orthorhombic UI2Cl (Cmcm) by HSE => calculated band gap 1.73 eV